Simulation summary

Crystal  Symmetry  Case  Method  Remark  Result
As2Sb2Br3Cl3I6  -  sheet  r²SCAN  doubtful  ionization potential (IP) 7.00 eV
GaNi₂As  Pmn2₁  (0 1 0) face, t_film = 10.9 Å  GGA-PBE  -  surface formation energy 1.64 J/m^2
MoN  P6₃/mmc  (11-20) face, t_film = 4.2 Å  LDA  -  surface formation energy 2.92 J/m^2
ZnHgCdS₃  P3m1  -  PET-MAD-S 1.6 (machine-learned potential)  -  volume per atom 23.6 Å^3/atom